Computed values

We ran r2SCAN+rVV10 on a vacuum-separated Hf0.5Zr0.5O2 (001) slab containing 4 cation planes and constructed from the non-centrosymmetric orthorhombic structure (space group Pca2_1) (alternately stacked Hf and Zr planes, polar direction parallel to c, bare faces designated by the polarization of the bulk-truncated slab) (remark: not checked against measurements) and found that its energy of the parent bulk crystal relative to the bulk monoclinic (P21/c) phase is 39.3 meV per cation. When a free-standing (001) film of 8 cation layers cut from polar orthorhombic (Pca21) ZrO2 (polar axis c, with 2 × (O replaced by 2 F) on each face per 27 Å² cell, faces named by its polarization as cut) is calculated with HSE06 on r2SCAN+rVV10 geometries (remark: not checked against measurements), the energy of the parent bulk crystal relative to the bulk monoclinic (P21/c) phase is 62.7 meV per cation. When a T-phase (P42/nmc) HfO2 (001) film with 6 layers of metal ions and vacuum on both sides (planes indexed in a 3.6 Å × 3.6 Å × 5.2 Å cell, peroxide-type O adatom coverage of 1 per 25 Å² cell on each face) is calculated with PBEsol on r2SCAN+rVV10 geometries (remark: not checked against measurements), the energy of the parent bulk crystal relative to the bulk monoclinic (P21/c) phase is 134.8 meV per cation.